Computed values

At the PBEsol level, monoclinic ordered Cd<sub>0.25</sub>Zn<sub>0.75</sub>S<sub>0.5</sub>Se<sub>0.5</sub> [Cm] shows a CBM effective mass of 0.11 m_e. At the LDA level, a 2D slab of orthorhombic BiSbS<sub>2</sub>I<sub>2</sub> [Pmn2<sub>1</sub>] (1-layer-thick film) shows a CBM effective mass of 0.26 m_e. At the PBEsol level, tetragonal Na<sub>5</sub>PO<sub>4</sub>Te [P4/nmm] shows a CBM effective mass of 0.36 m_e. According to r²SCAN+SOC, orthorhombic PdKH [Cmcm] has a CBM effective mass of 0.50 m_e. At the rev-vdW-DF2 level, tetragonal LiO<sub>2</sub>Cl [P4<sub>2</sub>/ncm] shows a CBM effective mass of 1.12 m_e. According to r2SCAN, Ca6SeTe5 [C2/m] (remark: doubtful) has a CBM effective mass of 0.37 m_e. According to LDA (VWN), a 2D slab of rhombohedral AcFBrI [R3m] (2 monolayers) has a CBM effective mass of 0.51 m_e. According to r²SCAN+D3(BJ), orthorhombic AlGaSe<sub>3</sub> [Cmc2<sub>1</sub>] has a CBM effective mass of 0.20 m_e. According to PBEsol+U, tetragonal Zn<sub>2</sub>SrP<sub>2</sub> [I4/mmm] (remark: doubtful: the gap is so narrow that the bands may be inverted) has a CBM effective mass of 0.26 m_e. According to rev-vdW-DF2, monoclinic ordered Sb<sub>2</sub>S<sub>1.5</sub>Te<sub>1.5</sub> [Cm] (remark: doubtful: the gap is so narrow that the bands may be inverted) has a CBM effective mass of 0.18 m_e. At the LDA level, cubic PbF<sub>3</sub> [Fm-3m] shows a CBM effective mass of 0.35 m_e. At the mBJ level, monoclinic ordered CdTe<sub>0.25</sub>Se<sub>0.5</sub>S<sub>0.25</sub> [Cm] shows a CBM effective mass of 0.18 m_e. At the rVV10 level, triclinic NbS<sub>2</sub>F<sub>2</sub> [P-1] (remark: doubtful) shows a CBM effective mass of 2.09 m_e. According to HSE06, monoclinic TaCu<sub>2</sub>LiSeS<sub>3</sub> [Cm] has a CBM effective mass of 1.02 m_e. At the r2SCAN level, ScIn3Al3N7 [Cm] shows a CBM effective mass of 0.24 m_e. According to optB86b-vdW, triclinic ordered Sn<sub>0.5</sub>Ge<sub>0.5</sub>SeTe [P1] has a CBM effective mass of 0.29 m_e. At the HSE06+D3 level, orthorhombic TiS<sub>3</sub> [Cmcm] shows a CBM effective mass of 0.72 m_e. At the PBEsol level, Na2Li2V4SeS7 [Cm] (remark: doubtful) shows a CBM effective mass of 0.84 m_e. At the PBEsol+U level, tetragonal VNbIn<sub>2</sub>O<sub>8</sub> [I-4] (remark: doubtful) shows a CBM effective mass of 1.12 m_e. According to r2SCAN, orthorhombic ordered Rb<sub>0.5</sub>Cs<sub>0.5</sub>Au<sub>2</sub>As<sub>0.75</sub>P<sub>0.25</sub> [C222] (remark: doubtful) has a CBM effective mass of 0.30 m_e. At the PBEsol level, tetragonal HfGeO<sub>4</sub> [P4/nbm] (remark: doubtful) shows a CBM effective mass of 0.70 m_e. According to HISS, W4SnS10 [Cm] (remark: doubtful: the gap is so narrow that the bands may be inverted) has a CBM effective mass of 0.25 m_e. At the TPSS level, orthorhombic PtK<sub>2</sub>IBr<sub>3</sub> [Amm2] shows a CBM effective mass of 0.65 m_e. At the BLYP level, orthorhombic ordered Cs<sub>0.5</sub>Li<sub>0.5</sub>CuBr<sub>2</sub> [I222] shows a CBM effective mass of 0.61 m_e.